{"compound": "polar orthorhombic (Pca21) Hf0.5Zr0.5O2", "system": "(101) film at +3% biaxial strain, one quasi-random Hf16Zr16O64 cell", "method": "r2SCAN+rVV10", "volume per cation site [Å3]": 34.67, "average polar anion displacement relative to the fluorite structure [angstrom]": 0.244, "average in-plane stress (positive = tensile, negative = compressive) [GPa]": 9.3}
{"compound": "TaCl* + H* → Ta* + HCl* step on the Si-terminated (10-12) facet of TaSi2", "method": "r2SCAN+rVV10//rev-vdW-DF2", "remark": "this method puts whole depositions too far uphill", "reaction energy with each species adsorbed separately [eV]": 2.98}
{"compound": "amorphous HfO2 between Ti3AlC(001) electrodes", "system": "Al atom (bonded to 7 Ti at 2.68 to 2.92 Å and 1 Hf at 2.75 Å; 3.8 Å from the defect's centre; 0.3 Å into the electrode from the electrode's outer plane) at Si on Hf's site (3.2 Å into the amorphous HfO2 from the electrode's outer plane) in a stack", "method": "r2SCAN ΔSCF", "remark": "atoms' shifts narrowly missed their lab check; one small model of the interface; the stack's own moments are left out; the frozen core made Al's shifts 12% off in test molecules", "Al 2p core-level shift relative to the mean binding energy inside the defect-free electrode [eV]": -0.64}
{"compound": "cubic Cu", "space_group": "Fm-3m", "system": "atomic Se adsorbate on the (111)-oriented surface, Se adsorbed at a mid-terrace hcp site, coordinated to 3 terrace Cu atoms, on unreconstructed stepped (557) with 12.4 Å terraces and close-packed, square-microfacet A steps, one Se every 7.6 Å along the step direction", "method": "PBEsol", "remark": "converged only to about 0.04 eV", "work function minus that of the bare surface [eV]": 0.12}
{"compound": "gas-phase ion-pair formation e⁻ + MnCp(OH) → Mn(OH)⁺ + Cp⁻ + e⁻", "method": "ωB97M-V//ωB97X-D3(BJ)", "remark": "not checked against measurements", "0 K thermochemical limit for the reaction [eV]": 8.92}
{"compound": "C-substituted HfO2 with the tetragonal P42/nmc structure and an C cation fraction of 3.12%", "system": "0 GPa, Hf31CO64 quasirandom supercell, single configuration", "method": "r2SCAN+rVV10", "remark": "the tetragonal cell is distorted, and is tetragonal only on average", "mean Bader charge on C atoms [e]": 2.36, "mean Bader charge on Hf atoms [e]": 2.73, "mean Bader charge on O atoms [e]": -1.36}
{"compound": "quartz (SiO2)", "space_group": "P3_221", "system": "B–As complex (B_Si–As_Si), q = 0, point group C1", "method": "r²SCAN", "remark": "the structure may be metastable in r2SCAN", "⟨d(B–O)⟩ over 3 O neighbors of the defect B [angstrom]": 1.419, "total magnetic moment (spin contribution) [Bohr magnetons]": 0}
{"compound": "amorphous In-Ga-Zn oxide (In:Ga:Zn = 1:3:2)", "system": "O atom (bonded to 2 Ga and 1 Zn; 3.41 Å from the defect) at an O vacancy holding one H (charge -1; as H on metal; the missing O was bonded to 2 Ga and 1 Zn; nearest metals Zn at 1.2 Å, Ga at 1.8 Å, Ga at 2.2 Å, Zn at 3.1 Å and Zn at 3.6 Å)", "method": "r²SCAN", "remark": "not checked against measurements; a learned potential made the glass; metals trap two of the electrons, and in HSE06 such forms are almost never as stable as charge +1; includes a lasting rearrangement of the glass; without the cell's charged background, about 0.2 eV higher per unit of positive charge; with the core hole its sign may differ", "O 1s binding energy shift in the initial-state approximation, relative to the O mean in the pristine film [eV]": -0.34, "O 1s BE shift (initial state only, same atom, defective minus pristine) [eV]": 0.17}
{"compound": "a-SiOₓ (x = 1.5, Si44O66 model)", "system": "reaction Si-Si + H2O → Si-OH + H-Si of one molecule with one Si-Si bond, at one 2.41 Å bond picked for a low transition state, with the attacked Si bonded to 2 O and 2 Si, and the leaving Si to 4 Si at angles of 97°, 118° and 121° to the bond", "method": "rev-vdW-DF2 on r2SCAN+rVV10 geometries", "remark": "not checked against measurements; the glass is a bond-switching model", "energy of the unreacted molecule adjacent to the bond vs. the isolated molecule and guest-free glass [eV]": 0.06}
{"compound": "gaseous SiH2(OiPr)⁻", "system": "singlet, anion of: dihydrido(isopropoxo)silicon", "method": "ωB97X-D3(BJ)", "Si(center)–H(ligand) distance [angstrom]": 1.559, "r(Si-O) [angstrom]": 1.747, "angle H-Si-H [deg]": 92, "smallest angle between Si–H and Si–O bonds at the same Si atom [deg]": 98, "largest H–Si–O bond angle [deg]": 99}
{"compound": "elementary step Al(CH3)2* + * → Al(CH3)* + CH3* on Mo(321)", "method": "harmonic transition-state theory on RPBE//rev-vdW-DF2", "log₁₀ of the forward rate constant kf (s⁻¹) at 200 °C": 13.0, "log₁₀ of the forward rate constant kf (s⁻¹) at 300 °C": 13.1, "log₁₀ of the forward rate constant kf (s⁻¹) at 400 °C": 13.1, "log10 of the reverse rate coefficient in s⁻¹ per surface site at 300 °C, for unit coverages of the reacting species": 8.8}
{"compound": "interstitial F at the Σ3 (112)[1-10] symmetric tilt grain boundary in fluorite CoSi2", "system": "one solute atom per 1.04 nm²", "method": "RPBE", "remark": "not checked against measurements; the fracture surfaces are metastable", "change in ideal work of separation per segregant atom, Rice-Wang thermodynamic model, segregant at its most favourable site on either fracture surface (negative if embrittling) [eV]": -2.38}
{"compound": "gaseous HfCpF", "system": "name: (cyclopentadienyl)fluorohafnium", "method": "B2GP-PLYP-D3(BJ)//ωB97X-D3(BJ)", "electronic energy difference (triplet minus singlet) [eV]": 0.13}
{"compound": "aniline adsorbed on bare hexagonal La2O3(0001)", "system": "molecular adsorption, coverage 0.83 nm⁻²", "method": "ωB97M-V//r2SCAN+rVV10", "adsorption energy (negative if bound) [eV]": -1.16}
{"compound": "beta-SiC", "system": "C self-interstitial, ground-state structure at each charge state q", "method": "HSE06", "remark": "not checked against measurements", "(+2/+1) charge transition level above the VBM at -1.5% hydrostatic volume change [eV]": 1.046, "(+2/+1) charge transition level above the VBM at +1.5% hydrostatic volume change [eV]": 1.018, "defect level (+2/+1) above Ev with -2% biaxial strain in the (001) plane, in the energetically preferred orientation [eV]": 0.879, "defect level (+2/+1) above Ev with +2% biaxial strain in the (001) plane, in the energetically preferred orientation [eV]": 0.654, "ε(+2/+1) − E_VBM for the lowest-energy orientation under [110] uniaxial stress at -1% strain [eV]": 0.944, "ε(+2/+1) − E_VBM for the lowest-energy orientation under [110] uniaxial stress at +1% strain [eV]": 0.933}
{"compound": "monoclinic HfO2", "space_group": "P21/c", "system": "Ru on Hf's site, charge -1, spin 1/2, about C1 symmetry, nucleus: O with 3 Hf at 2.12 to 2.24 Å and 1 Ru at 2.18 Å, 2.18 Å from the atom with the most spin", "method": "DD-PBE0 on HSE06 geometries", "isotropic hyperfine parameter a for ¹⁷O [MHz]": -10.2, "¹⁷O dipolar hyperfine coupling T (A∥ = a_iso + 2T) [MHz]": -3.82, "¹⁷O CQ [MHz]": -2.11, "Voronoi atomic spin population ρ [electrons]": 0.019}
{"compound": "Mg atom inserted into amorphous LaAlO3", "system": "net charge 0, mean of per-cell minimum-energy sites", "method": "PBEsol on r2SCAN geometries", "remark": "not checked against measurements; a learned potential made the glass; charge or spin leaves the guest in some cells", "solution energy relative to bulk Mg [eV]": 0.63, "solution energy referenced to the isolated Mg atom [eV]": -1.08}
{"compound": "clean Pt(111)", "system": "tricarbonyl(trimethylenemethane)ruthenium adsorbed on a full inhibitor layer of trimethoxy(propyl)silane (bound by Si(nPr)(OMe)3 → SiC6H15O3* + ½ H2; 1.8 per nm²), 1.67 nm² periodic slab model", "method": "r2SCAN+rVV10", "remark": "not checked against measurements", "energy of molecular adsorption, with negative values meaning bound [eV]": -0.59}
{"compound": "H3NSO3 molecule in water", "system": "singlet, protonated at amide N; ligand, in any protonation state: sulfamate", "method": "ωB97M-V/SMD//B3LYP-D4 with no outer waters", "most negative donor-atom IAO charge [e]": -0.99, "partial charge on the most positive H atom from intrinsic atomic orbital analysis [e]": 0.394}
{"compound": "Al-doped polar orthorhombic HfO2 (Pca2₁) with Al on 12.5% of cation sites and charge-compensating vacancies on 3.12% of O sites", "system": "(001) film, 0% epitaxial strain, one Hf28Al4O62 SQS supercell", "method": "r²SCAN", "remark": "not checked against measurements; a more distorted form of the stress-free polar phase is lower", "calculated band gap Eg (counting any defect levels) [eV]": 4.42}
{"compound": "cubic NiAl", "space_group": "Pm-3m", "system": "vacancy-assisted Pt migration, substituting for Al, as a complex with a vacant Al site", "method": "optB86b-vdW on r2SCAN geometries", "remark": "not checked against measurements", "vacancy–solute binding energy, positive for attraction [eV]": 0.34}
{"compound": "trigonal HgPt2Se3", "space_group": "P-3m1", "system": "r²SCAN geometry", "method": "HSE06 + Boltzmann transport with a constant relaxation time", "remark": "the same calculation in r2SCAN missed its lab check on Hall coefficients for a constant mean free path; this method found a gap on its coarse mesh, which may be false", "ordinary RH (B ∥ a, B → 0, 295 K) [×10⁻¹⁰ m³/C]": -102, "ordinary Hall resistivity per unit field ρH/B at 295 K for weak B along c (negative for electron-like conduction) [×10⁻¹⁰ m³/C]": -101, "direction-averaged ordinary low-field Hall coefficient RH at 295 K (negative for electrons) [×10⁻¹⁰ m³/C]": -102}
{"compound": "an antiparallel bilayer of SnSe2 sliding from AbC AcB to AbC BaC stacking", "system": "at -4% biaxial strain, sites lettered from the bottom, anions in capitals", "method": "r2SCAN+rVV10", "remark": "this method missed its lab check", "shear DW width (FK model) [nm]": 4.30}
{"compound": "hydroxylated β-Ga2O3(010) (starting terminal/bridging OH = 5.8/5.8 nm⁻²) with Cl substituting for OH at a coverage of 8.7 Cl nm⁻²", "system": "in-plane supercell area: 1.37 nm2", "method": "r2SCAN+rVV10", "remark": "a rebuilt layer, which a real surface needn't reach", "Bader charge before modification (mean), lifted surface Ga bonded to 4 added Cl [e]": 1.95, "mean Bader charge of lifted surface Ga bonded to 4 Cl from the added atoms, after modification [e]": 1.66}